At the r2SCAN ΔSCF level, a random atom in a-In-Ga-O (cation ratio In:Ga = 3:1) (defects: none) (remark: not checked against measurements; a learned potential made the glass) shows a mean In 3d core-level binding-energy shift over 16 sites (relative to the In mean in the defect-free film) of 0.02 eV, an In 3d BE shift vs. the defect-free film's In mean (lowest of 16 sites) of -0.32 eV, an In 3d chemical shift with respect to the average In 3d binding energy in the defect-free film, highest of 16 sites of 0.35 eV, a site-to-site variation (1σ) in the In 3d core-level shift across 16 sites of 0.22 eV, a site-averaged In 3d CLS in 5-fold oxygen coordination (10 sites, site BE minus mean In BE in the defect-free film) of 0.08 eV and a site-averaged In 3d CLS in 6-fold oxygen coordination (6 sites, site BE minus mean In BE in the defect-free film) of -0.09 eV.
According to r2SCAN ΔSCF on HSE06 geometries, an In atom (bonded to 6 O at 2.16 to 2.36 Å; 1.7 Å from the defect's centre; 1.0 Å into the amorphous In3GaZn2O8 from the interface) at an O vacancy with added 2 H (charge +4; at the interface) in a stack of a-HfO2/a-In3GaZn2O8 stack (remark: atoms' shifts narrowly missed their lab check; one small model of the interface; includes a wider rearrangement of the stack; the passivant doesn't stay bonded at the defect) has an In 3d chemical shift from the average binding energy in the bulk-like region of the amorphous In3GaZn2O8 in the absence of the defect of 1.28 eV.
At the r2SCAN ΔSCF level, an In atom (neighbours O at 2.08, 2.12, 2.15 and 2.30 Å; H at 1.82 Å; nearest metal Ga at 3.18 Å; 1.82 Å from the defect) at an O vacancy holding two H (charge 0; as two H on metals; the missing O was bonded to 2 In and 2 Ga; nearest metals Ga at 2.2 Å, In at 2.3 Å, In at 2.4 Å, Ga at 2.5 Å and In at 3.4 Å) in amorphous In-Ga-Zn-O (In:Ga:Zn = 2:3:1) (remark: not checked against measurements; a learned potential made the glass) shows an In 3d BE shift vs. mean In BE of the defect-free film of -0.14 eV.
According to r2SCAN ΔSCF, the P_{In}–C_{P} center in zinc-blende indium monophosphide (space group F-43m, #216) (charge +1, atom: In with 1 C at 2.36 Å and 3 P at 2.57 to 2.63 Å, 2.4 Å from the defect) (remark: such values missed their lab check, which had only other elements; one k-point can split like atoms by about 0.3 eV) has an In 3d binding energy shift with respect to the pristine bulk of 0.30 eV, an In 3d BE shift due to initial-state effects, relative to the perfect lattice of 0.29 eV and a final-state contribution to the In 3d core-level shift relative to the perfect crystal of 0.01 eV.
At the LAK ΔSCF on r2SCAN geometries level, an In atom (neighbours O at 2.14, 2.16, 2.20, 2.23 and 2.25 Å; H at 1.90 Å; nearest metal Zn at 3.00 Å; 1.9 Å from the defect) at an O vacancy holding one H (charge +1; as H on metal; the missing O was bonded to 2 In and 2 Zn; nearest metals Zn at 1.9 Å, In at 2.0 Å, Zn at 2.3 Å, In at 2.4 Å and Zn at 3.3 Å) in a-In-Zn-O (cation ratio In:Zn = 1:2) (remark: not checked against measurements; a learned potential made the glass; without the cell's charged background, about 0.2 eV higher per unit of positive charge) shows an In 3d BE shift vs. mean In BE of the defect-free film of -0.38 eV.
At the HSE06 ΔSCF on r2SCAN geometries level, an In atom (neighbours O at 2.12, 2.14, 2.18, 2.20, 2.28 and 2.32 Å; nearest metal Zn at 3.31 Å) in amorphous In-Ga-Zn-O (In:Ga:Zn = 3:1:1) (quenched structure 5, no defects) (remark: not checked against measurements; a learned potential made the glass) shows an In 3d BE shift vs. mean In BE of the defect-free film of -0.19 eV.
At the HSE06 ΔSCF on r2SCAN geometries level, an In atom (with a share of the trapped electrons; neighbours O at 2.10, 2.13, 2.16 and 2.24 Å; nearest metal In at 2.83 Å; 2.65 Å from the defect) at interstitial H (charge -1; as a hydroxyl; nearest metals Zn at 2.4 Å, In at 2.7 Å, In at 2.8 Å, In at 2.8 Å and Ga at 3.4 Å) in amorphous In-Ga-Zn oxide (In:Ga:Zn = 4:2:3) (remark: not checked against measurements; a learned potential made the glass; it may ionize in a larger cell; metals trap two of the electrons, and in HSE06 such forms are almost never as stable as charge +1; includes a lasting rearrangement of the glass; without the cell's charged background, about 0.2 eV higher per unit of positive charge) shows an In 3d BE shift vs. mean In BE of the defect-free film of -0.16 eV.
At the r2SCAN ΔSCF level, the nearest metal to an H on metal at an O vacancy holding two H (charge 0) in amorphous In-Ga-Zn-O (In:Ga:Zn = 2:1:1) (remark: not checked against measurements; a learned potential made the glass; some sites include a lasting rearrangement of the glass) shows a highest In 3d core-level shift among 8 In sites, relative to the mean In 3d binding energy of the defect-free film of 0.64 eV, an intersite spread in the chemical shift of the In 3d photoelectron binding energy (1σ, restricted to the 8 sites where that atom is In) of 0.22 eV, an In 3d core-level shift (CLS) from the mean In 3d binding energy of the defect-free film, averaged over the 5 sites with 4 O and 1 H nearest neighbours of 0.28 eV and an In 3d core-level shift (CLS) from the mean In 3d binding energy of the defect-free film, averaged over the 3 sites with 5 O and 1 H nearest neighbours of 0.08 eV.
According to r2SCAN ΔSCF, an In atom (with a share of the trapped electrons; neighbours O at 2.21, 2.22, 2.25 and 2.36 Å; nearest metal Zn at 2.72 Å; 1.84 Å from the defect) at an O vacancy with one H 3.8 Å away (charge -1; as H on metal; the missing O was bonded to 3 In and 1 Zn; the metals nearest to the vacant site are Zn at 1.8 Å, In at 1.8 Å, In at 2.2 Å, Zn at 2.9 Å and In at 3.2 Å) in a-In-Zn-O (cation ratio In:Zn = 2:1) (remark: not checked against measurements; a learned potential made the glass; it may ionize in a larger cell; metals trap two of the electrons, and in HSE06 such forms are almost never as stable as charge +1; without the cell's charged background, about 0.2 eV higher per unit of positive charge) has an In 3d BE shift vs. mean In BE of the defect-free film of -0.20 eV.
At the HSE06 ΔSCF on r2SCAN geometries level, S on As's site next to a vacancy of In in CuAu-I ordered InGaAs2 (space group P-4m2) (In and Ga in alternate (001) planes (the real alloy is mostly random), charge -2, atom: In with 1 S at 2.58 Å and 3 As at 2.63 to 2.64 Å, 2.6 Å from the defect) (remark: such values missed their lab check, which had only other elements; one k-point can split like atoms by about 0.3 eV) shows an In 3d binding energy shift with respect to the pristine bulk of -0.07 eV.
At the r2SCAN ΔSCF level, an In atom (neighbours O at 2.10, 2.15, 2.17, 2.20, 2.23 and 2.24 Å; nearest metal Zn at 3.04 Å) in amorphous In-Ga-Zn-O (In:Ga:Zn = 2:1:2) (quenched structure 5, no defects) (remark: not checked against measurements; a learned potential made the glass) shows an In 3d BE shift vs. mean In BE of the defect-free film of -0.15 eV.
According to LAK ΔSCF on r2SCAN geometries, an In atom (with a share of the trapped electrons; neighbours O at 2.12, 2.13 and 2.14 Å; nearest metal In at 2.88 Å; 1.76 Å from the defect) at an O vacancy (charge 0; the missing O was bonded to 3 In; nearest metals In at 1.8 Å, In at 2.0 Å, In at 2.6 Å, In at 3.5 Å and In at 3.8 Å) in amorphous In2O3 (a-In2O3) (remark: not checked against measurements; a learned potential made the glass; the structure isn't a minimum in HSE06) has an In 3d BE shift vs. mean In BE of the defect-free film of -0.20 eV.